Calculated properties

r2SCAN+rVV10 gives Zn5Te4Se (312) (No. 82) a surface energy σ of 0.46 J/m2.

r2SCAN meta-GGA predicts that Sc3Ag4Al4 (101) (No. 71) has a surface energy σ of 1.33 J/m2.